Computed values

| Crystal | Symmetry | Method | Result | experiment |
|---|---|---|---|---|
| Cu₄KP₂ | Cmmm, #65 | r²SCAN+rVV10 | density 4.97 g/cm³; energy above competing phases 37 meV/atom; cohesive energy 3.72 eV/atom; states at Fermi level 0.34 per eV per atom | - |
| AgF₆KMg₂ | P4/mmm, #123 | r²SCAN | density 4.19 g/cm³; energy above competing phases 9 meV/atom; cohesive energy 4.41 eV/atom | - |
| Ti3O | P6322 | r²SCAN | density 4.87 g/cm³; energy above competing phases -11 meV/atom; states at Fermi level 0.82 per eV per atom | - |
| BCMoTi | Cmcm, #63 | r²SCAN+rVV10 | density 6.70 g/cm³; energy above competing phases -15 meV/atom; cohesive energy 7.02 eV/atom; states at Fermi level 0.29 per eV per atom | - |
| AgSe₂Ta | P6₃/mmc, #194 | r²SCAN+rVV10 | density 8.76 g/cm³; cohesive energy 4.83 eV/atom; states at Fermi level 0.204 per eV per atom | - |
| AsBiO₆W | Pc, #7 | r²SCAN | density 7.57 g/cm³; cohesive energy 5.13 eV/atom | - |
| LiMoSi | P4/nmm, #129 | GGA-PBEsol | density 4.56 g/cm³; states at Fermi level 0.41 per eV per atom | - |
| Ba2AcN2Cl | P-3m1 | r²SCAN+rVV10 | density 6.29 g/cm³; energy above competing phases 8 meV/atom; cohesive energy 4.75 eV/atom | - |
| N₂₄Si₁₇Ti | Pm, #6 | r²SCAN | density 3.22 g/cm³; energy above competing phases 24 meV/atom; cohesive energy 6.02 eV/atom | - |
| Mo₃P₂SZr₃ | P-62m, #189 | GGA-PBE | density 7.60 g/cm³; energy above competing phases 127 meV/atom; cohesive energy 6.20 eV/atom; states at Fermi level 0.12 per eV per atom | - |
| CdSe₄SnSr | Ama2, #40 | r²SCAN+rVV10 | density 5.17 g/cm³; energy above competing phases -2 meV/atom; cohesive energy 3.59 eV/atom | CdSe4SnSr (orthorhombic): density = 5.196 g/cm³ (X-ray density) |
| AlHfPt₂ | P6₃/mmc, #194 | r²SCAN | density 14.61 g/cm³; energy above competing phases -67 meV/atom; cohesive energy 6.56 eV/atom; states at Fermi level 0.42 per eV per atom | - |
| Mg3Cd | I4/mmm | r²SCAN | density 3.56 g/cm³; energy above competing phases 25 meV/atom; cohesive energy 1.60 eV/atom; states at Fermi level 0.38 per eV per atom | - |
| NSc₃Tl | Pm-3m, #221 | r²SCAN | density 6.65 g/cm³; energy above competing phases -111 meV/atom; cohesive energy 5.00 eV/atom; states at Fermi level 0.46 per eV per atom | - |
| Ag₂P₂Si | Ibam, #72 | r²SCAN+rVV10 | density 5.44 g/cm³; energy above competing phases 87 meV/atom; cohesive energy 3.67 eV/atom | - |
| AlBaLi₈ | R-3m, #166 | r²SCAN | density 1.49 g/cm³; cohesive energy 1.82 eV/atom; states at Fermi level 0.509 per eV per atom | - |